Simulation summary

rev-vdW-DF2 gives the reaction Ru(C2H5)Cp(CO)2* → Ru(C2H5)(CO)2* + (Cp)* on Ru(0001) precovered with 1.9 (Cp) per nm² (cell cross-section 1.59 nm^2) (remark: DFT didn't follow the whole path) a Ru-C distance in the transition state (breaking bond) of 2.20 Å, a magnitude of the transition state's imaginary frequency (rigid slab) of 55 cm-1, a net Bader charge on the adsorbate in the transition state of -1.21 e and a zero-point correction to the forward barrier of -0.11 eV. r2SCAN on HSE06 geometries gives Zr on Al's site in wurtzite AlN (P63mc) (charge 0, spin 1/2, about Cs symmetry, nucleus: Al with 4 N at 1.85 to 1.90 Å, 3.2 Å from the atom with the most spin, mean of 2 alike) (remark: the sign means little, as η is near 1) a quadrupole coupling eQVzz/h of ²⁷Al of 2.23 MHz. r2SCAN ΔSCF on r2SCAN+rVV10 geometries gives a surface O atom (bonded to H and Zn, and to Ga of the adsorbate; 0.5 Å above the adsorbate-free surface's top heavy atom) beside the adsorbed product of the step O-GaMe2* + H2O → O-GaMe(OH)* + CH4 (earlier: GaMe3 binds at O-H and loses Me as CH4) on hydroxylated wurtzite ZnO(0001) with a bridging OH density of 5.6 × 10¹⁴ cm⁻² (at a coverage of 0.92/nm²) (remark: its lab check passed, but had no case like this; the slab has an unscreened polarization field; the slab's own field lowers the top's lines by roughly 0.2 eV against the substrate's; the product may have lower forms) a core-level O 1s binding energy (from the vacuum level of the adsorbate-free surface, calibrated to one measured line) of 534.91 eV, a core-level O 1s binding-energy shift (relative to the substrate's own line) of 1.63 eV and an initial-state part of the O 1s shift (relative to the substrate's own line) of 0.47 eV. r2SCAN+rVV10 on rev-vdW-DF2 geometries gives an ordered monolayer of the aminosilane C10H16F9NSi (O-H* + R-SiMe2(NMe2) → O-SiMe2R* + HNMe2, R = 1H,1H,2H,2H-perfluorohexyl) on α-quartz SiO2(0001) with 9.7 geminal silanols per nm² (remark: not checked against measurements; a small difference, which magnifies errors) a reaction energy per added molecule (on going from 1.95 to 2.44 per nm², negative if favourable) of -0.9 eV and a reaction energy per added molecule (on going from 2.44 to 3.25 per nm², negative if favourable) of 0.9 eV.